Compound; Case; Theory; Remark; Result
bare m-WO3(001) surface; ordered monolayer of the alcohol C12H26O (R-OH → RO* + H*, R = dodecyl, H* on a surface anion), 1.84 × 10¹⁴ molecules/cm², 1 per cell; rev-vdW-DF2; "this kind of calculation missed its lab check; such changes were mostly too negative; protons moved, so the layer isn't quite the equation's product"; work function change upon coating (vacuum level shift, no band bending) -1.10 eV
the reaction Ti(C6H6)(NH2)* → Ti(C6H6)* + NH2* on N/Ti-terminated TiN(100); -; RPBE//rev-vdW-DF2; this method puts whole depositions too far uphill; reaction energy E_rxn, non-interacting separate adsorbates 1.07 eV